## wurtzite ZnO (P63mc, #186), Pt(Zn) center, charge +2, spin 1, about C3v symmetry, nucleus: Zn with 4 O at 1.94 to 2.02 Å, 3.36 Å from the atom with the most spin, mean of 6 alike
r2SCAN on HSE06 geometries results
remark: the ground state is unsure; the isotropic part lacks core polarization
⁶⁷Zn isotropic hyperfine interaction A_iso: -1.31 MHz
⁶⁷Zn anisotropic hyperfine constant b (A∥ = a + 2b): 0.80 MHz

## reaction CH3CHO* + O* → CH2CHO* + OH* on the Mo(110) surface
harmonic transition-state theory on r2SCAN+rVV10//rev-vdW-DF2 results
remark: the same calculation in rev-vdW-DF2 missed its lab check on barriers
lg(kf/s⁻¹) at 200 °C, site-normalised, unit coverages: -1.7
lg(kf/s⁻¹) at 300 °C, site-normalised, unit coverages: 0.8
lg(kf/s⁻¹) at 400 °C, site-normalised, unit coverages: 2.5
log10(k_rev/s⁻¹) at 300 °C, per site at unit coverages: 6.5

## acac* + HCOOH* → Hacac* + HCOO* on Ru(10-11), Hacac: acetylacetone (enol), acac: acetylacetonate
harmonic transition-state theory on rev-vdW-DF2 results
remark: this method missed its lab check on barriers
lg(kf/s⁻¹) at 200 °C, site-normalised, unit coverages: 10.7
lg(kf/s⁻¹) at 300 °C, site-normalised, unit coverages: 11.4
lg(kf/s⁻¹) at 400 °C, site-normalised, unit coverages: 11.9
log10(k_rev/s⁻¹) at 300 °C, per site at unit coverages: 9.2

## pseudomorphic Co on Fe(110), 3 monolayers
r2SCAN+rVV10 results
electron work function: 4.70 eV
minimum first-layer–substrate Fe distance: 2.43 Å
average Bader charge of the first-layer atoms: -0.07 e
top-layer spin magnetic moment per atom (Hirshfeld, absolute value): 1.91 Bohr magnetons
first moment of the top layer's d-projected DOS relative to EF: -1.84 eV

## amorphous InGaZnO4, In atom (with a share of the trapped electrons; neighbours O at 2.03, 2.13, 2.44 and 2.56 Å; nearest metal In at 2.98 Å; 3.06 Å from the defect) at interstitial H (charge -1; as a hydroxyl; nearest metals Zn at 2.4 Å, Zn at 2.4 Å, Zn at 2.4 Å, Zn at 2.9 Å and Zn at 3.0 Å)
DFT-r2SCAN results
remark: such values missed their lab check, which had only other elements; a learned potential made the glass; metals trap two of the electrons, and in HSE06 such forms are almost never as stable as charge +1; includes a lasting rearrangement of the glass; the sign means little, as η is near 1
¹¹⁵In NMR quadrupolar coupling parameter C_Q: -409 MHz
EFG tensor asymmetry: 0.95

## tetragonal (P42/nmc) HfO2 with Zr on 25% of the cation sites, with the dopants filling adjacent cation planes in turn, normal to the polar phase's b axis, stress-free, Hf24Zr8O64 cell
DFT-r2SCAN results
shortest edge length of the pseudo-cubic unit cell: 5.066 Å
bpc (apc ≤ bpc ≤ cpc): 5.067 Å
pseudocubic long-axis length: 5.207 Å

## the gas-phase dissociation SiCl(NH2)2⁺ → Si(NH2)2 + Cl⁺
ωB97M-V//ωB97X-D3(BJ) results
remark: not checked against measurements
fragmentation energy at 0 K: 9.57 eV

## Cl substituting for Mo at the coincidence interface of tetragonal MoSi2(110) with bcc Ta(110), in place of molybdenum at 0.3 Å from the interface, solute coverage of one atom per 1.06 nm², 3 surface cells matched to 7, twisted by 24.7°, tantalum under 1.4% and -3.1% strain
DFT-r2SCAN results
remark: not checked against measurements; an idealized interface, with no sites tried inside the Ta; a lower, rearranged form isn't counted
segregation energy relative to a substitutional site in bulk MoSi2 (negative = favorable segregation): -2.94 eV